First-principles data

crystal, space group, case, theory, result
In3AlGa2P3As3, Cm, "(010) surface, 12.2 Å film", DFT-PBEsol, mean distance to the closest neighbouring atom 2.435 Å; film thickness t from the outermost nuclear positions 11.18 Å; shortest interatomic contact 2.348 Å
(1 0 0) tetragonal zirconium oxysulfide surface, -, slab thickness = 9.0 Å, DFT-r2SCAN, mean distance to the closest neighbouring atom 2.300 Å; film thickness t from the outermost nuclear positions 8.569 Å; shortest interatomic contact 2.013 Å
CdI2-type titanium ditelluride, -, "two-dimensional structure, 4L", PBE+D3(BJ), mean distance to the closest neighbouring atom 2.747 Å; out-of-plane distance between the outermost atoms 22.75 Å; mean interlayer distance 6.413 Å
(0 1 0) AuCuSn2 surface, "Imm2, no. 44", slab thickness = 5.2 Å, DFT-PBEsol, mean distance to the closest neighbouring atom 2.647 Å; film thickness t from the outermost nuclear positions 4.768 Å; shortest interatomic contact 2.437 Å